First-principles data

Compound  Symmetry  System  Theory  Substitution energy [eV]
Zn$_{5}$Hg$_{2}$Se$_{2}$Te$_{5}$  P1  Bi replacing Hg (next to 4 Te), 1 in 4  PET-OMAD-S (machine-learned potential)  0.9